DFT results

With r2SCAN+rVV10, we obtain for CaInSe2 (P4/mmm) a λ_dip (reflectance) of 720 nm and a reflectance at the dip of 5 %.

Calculations on MnI3 (C2/m) with r2SCAN+U+rVV10 yield a μ0M of 0.34 T and an electron spin polarisation at εF of 99 %.

With r2SCAN+U, we obtain for Tl4PaNp3O12 (R-3) a Np spin moment magnitude (with SOC) of 1.63 Bohr magnetons and a total spin moment M_spin with spin–orbit coupling (SOC) of 5.63 μB per formula unit.

Calculations on Ca2Rh4InSb3 (P-4m2) with r²SCAN yield an atomic volume of 21.0 Å^3/atom.

Calculations on ScZnSb2 (Cm) with r²SCAN yield an optical dielectric constant (real part, 633 nm) of -1.0 and an imaginary dielectric function ε2(633 nm) of 22.

With r2SCAN+rVV10, we obtain for C8H18N3S3V (P21) an electron effective mass along b of 9.4 m0 and an electron m* at 12° relative to the a–b plane normal of 16 m0.

With r²SCAN, we obtain for HfZr4N5 (I4/m) a stiffness matrix element C11 of 522 GPa, a stiffness matrix element C12 of 155 GPa, a stiffness matrix element C13 of 120 GPa, a stiffness matrix element C33 of 568 GPa, a stiffness matrix element C44 of 126 GPa and a stiffness matrix element C66 of 155 GPa.

With r²SCAN, we obtain for Sc6NiBi2 (P-62m) a L* (CIELAB colour) of 70, a CIELAB red-green coordinate a* of 0.00, a CIE 1976 b* coordinate of -1 and a CIE 1976 a,b chroma of 1.